Simulation summary

- TaCr2 on 6H-SiC(0001): r²SCAN interface energy 2.17 J/m2
- orthorhombic GeSe(100) with a cubic GaN(110) overlayer: r2SCAN+rVV10 with HSE06 band edges valence band offset of GaN with respect to GeSe -1.62 eV, conduction band offset of GaN with respect to GeSe 0.05 eV
- Mo0.5W0.5Te2 on WSSe: r2SCAN+rVV10 with HSE06 band edges (remark: this method failed a lab check: barrier for holes) valence band offset of WSSe with respect to Mo₀.₅W₀.₅Te₂ -0.297 eV
- hexagonal Ru(0001) on an InSe(0001) [P-6m2] substrate: r2SCAN+rVV10 (remark: this method failed a lab check: work of separation) work of separation W_sep 1.12 J/m2
- Os(0001)–1L ZrSe₂ interface: r2SCAN+rVV10 (remark: the sheet didn't stay whole) unrelaxed work of adhesion 1.917 J/m2, vertical distance between the monolayer and the surface 2.302 angstrom, contact work function 5.401 eV, vacuum level shift on adding the 2D layer -0.421 eV
- rhombohedral BaTiF₆(01-12) on a rhombohedral GeTe(11-20) substrate: r2SCAN+rVV10 work of separation W_sep 0.24 J/m2, shortest nearest-neighbor distance across the interface 2.33 angstrom, interface dipole (ID) -0.01 eV
- hexagonal Tb(0001) on a hexagonal CuScO₂(10-10) substrate: r2SCAN+rVV10 shortest nearest-neighbor distance across the interface 2.17 angstrom, interface dipole (ID) -0.40 eV
- delafossite PtCoO₂(0001) on a hexagonal Co(0001) substrate: r2SCAN+rVV10 work of separation W_sep 5.71 J/m2, shortest nearest-neighbor distance across the interface 2.38 angstrom, V_CPD 0.05 eV
- Be(0001) on KCl(110) (rock salt structure): r2SCAN+rVV10 with HSE06 band edges n-type Schottky barrier 3.38 eV
- fcc Pd(110) on an orthorhombic InGaN₂(100) [wurtzite (11-20)] substrate: r2SCAN+rVV10 (remark: this method failed a lab check: work of separation) work of separation W_sep 2.47 J/m2
- film of BaSi₆ on Si(001), with Be segregation: r²SCAN interface energy 0.33 J/m2
- crystalline Zr₃TiC₄ on top of a-ZrO₂, with 7 O/nm² at the interface: r²SCAN (remark: a learned potential made the glass) vacuum work function of the electrode cleaved from the insulator 5.169 eV
- Re(0001) on Ti-ended Ti2AlC(0001) (211 MAX structure): r2SCAN+rVV10 interface distance d_int 2.38 angstrom
- largely disordered Ba₃Mo on top of a-Al₂O₃, with 7 O/nm² at the interface: r2SCAN with HSE06 band edges (remark: a learned potential made the glass; doubtful) p-type Schottky barrier 5.43 eV
- B2 TiRe(100) on a rhombohedral LaCuO₂(01-12) substrate: r2SCAN+rVV10 shortest nearest-neighbor distance across the interface 1.92 angstrom, interface dipole (ID) 1.52 eV
- P63/mmc C(0001) on F-43m CuI(110): r2SCAN+rVV10 with HSE06 band edges (remark: this method failed a lab check: a barrier's change between two metals on one substrate) n-type Schottky barrier 1.39 eV, p-type Schottky barrier 1.17 eV